r²SCAN+U run on AtCa2NiO6 in P21/c finished: mean Bader basin volume (Ca) = 11.6 Å³, mean Bader basin volume (Ni) = 8.7 Å³, mean Bader basin volume (At) = 12.8 Å³, mean Bader basin volume (O) = 13.4 Å³
DFT (r2SCAN) run on lanthanum nickel copper germanide La2NiCu3Ge4 in P-4m2 finished: mean Bader basin volume (La) = 21.2 Å³, mean Bader basin volume (Ni) = 14.8 Å³, mean Bader basin volume (Cu) = 14.7 Å³, mean Bader basin volume (Ge) = 19.3 Å³
DFT (r2SCAN) run on calcium iridium arsenide CaIr2As2 in P4/nmm finished: mean Bader basin volume (Ca) = 13.1 Å³, mean Bader basin volume (Ir) = 21.6 Å³, mean Bader basin volume (As) = 16.9 Å³
DFT (r2SCAN) run on barium gallium silicide Ba2GaSi in P21/m finished: mean Bader basin volume (Ba) = 32.4 Å³, mean Bader basin volume (Ga) = 33.4 Å³, mean Bader basin volume (Si) = 36.9 Å³
DFT (r2SCAN) run on ScGaO3 in P63cm finished: mean Bader basin volume (Sc) = 8.3 Å³, mean Bader basin volume (Ga) = 7.9 Å³, mean Bader basin volume (O) = 12.7 Å³
DFT (r2SCAN) run on ScNb5C3 in C2/m finished: mean Bader basin volume (Sc) = 10.1 Å³, mean Bader basin volume (Nb) = 16.6 Å³, mean Bader basin volume (C) = 12.5 Å³
DFT (r2SCAN) run on Co6Ni3Ir in P21/m finished: mean Bader basin volume (Co) = 10.4 Å³, mean Bader basin volume (Ni) = 10.7 Å³, mean Bader basin volume (Ir) = 16.2 Å³
DFT (r2SCAN) run on magnesium iridium beryllium boride Mg2Ir5BeB2 in P4/mbm finished: mean Bader basin volume (Mg) = 4.9 Å³, mean Bader basin volume (Ir) = 19.5 Å³, mean Bader basin volume (Be) = 2.1 Å³, mean Bader basin volume (B) = 6.3 Å³